Computed values

crystal & case & theory & remark & interstitial-solute segregation energy to the CoSi fracture surface from bulk CoSi (negative for favorable segregation) [eV] \\
\hline
interstitial C at the coincidence interface of B20 CoSi(001) with Ru(0001) & one solute atom per 0.96 nm², matched at 5:15 surface cells, rotated by 11.6°, Ru strained by 2.5% and -1.4% & r²SCAN & not checked against measurements; an idealized interface, with no sites tried inside the Ru; the host has moments that may be an artifact; the interface was relaxed in a higher electronic state; the conductor would break within itself first & -2.73 \\